Calculated properties

Q: What does r2SCAN+rVV10 give for Zn2AgZr3 (P4/mmm, No. 123) (+1.6% (001) biaxial strain, out-of-plane dimension fixed)?
A: The density of states N(E) averaged over approximately E_F ± 0.2 eV is 0.641 states/eV per atom, the strain energy E_s is 7.113 meV atom⁻¹ and the mean biaxial stress (tension positive) is 3.577 GPa.

Q: What does BEEF-vdW give for Al2GaAs2Sb (Imm2, No. 44) (+3.6% (010) biaxial strain, out-of-plane dimension fixed)?
A: The strain energy E_s is 26.94 meV atom⁻¹ and the mean biaxial stress (tension positive) is 4.320 GPa.